Calculated properties

Calculations on CrVO3 (space group P1) with r2SCAN+U yield a valence-band separation Ev1 − Ev2 within the VBM spin channel of 0.04 eV. With r²SCAN, we obtain for Zn6Pt3Sr2 (space group #189) a Sr 4d PDOS at EF (states/eV/Sr atom) of 0.36, a Pt 5d PDOS at EF (states/eV/Pt atom) of 0.16 and a Zn 3d PDOS at EF (states/eV/Zn atom) of 0.007. With r²SCAN, we obtain for RhNiLaSbP (space group #129) a DOS at EF with SOC of 0.44 per eV per atom. Calculations on AlAuS2 (space group #13) with r²SCAN yield a mean Bader atomic volume of gold of 23.8 Å^3, a mean Bader atomic volume of aluminum of 4.6 Å^3 and a mean Bader atomic volume of sulfur of 23.4 Å^3. With r²SCAN, we obtain for Mg6RhPd2 (space group P-3m1) an optical reflectivity R at 450 nm of 57 %, an optical reflectivity R at 550 nm of 59 %, an optical reflectivity R at 633 nm of 63 % and an optical reflectivity R at 650 nm of 64 %. Calculations on PuNa2KBr6 (space group #146) with r2SCAN+U yield a mean Bader atomic volume of potassium of 22.3 Å^3, a mean Bader atomic volume of sodium of 10.0 Å^3, a mean Bader atomic volume of plutonium of 21.9 Å^3 and a mean Bader atomic volume of bromine of 44.6 Å^3. Calculations on La2Ir2Te (space group P63/mmc) with r2SCAN+rVV10 yield a shear modulus G of 34.3 GPa, a tensile modulus of 92.0 GPa, a Poisson's ratio (μ) of 0.34, a ρ_calc of 9.59 g/cm³, a K of 93.0 GPa and a universal anisotropy index A^U of 0.50. With r2SCAN+rVV10 shifted to the HSE06 gap, we obtain for C6H16F2N2O6SU (space group #2) a long-wavelength limit of the optical refractive index n∞ of 1.61, an electronic dielectric constant of 2.60, a RI at 589 nm of 1.63, a static electronic birefringence of 0.068, a birefringence value (Δn) at λ = 589 nm of 0.067 and an Abbe number (νd) of 54.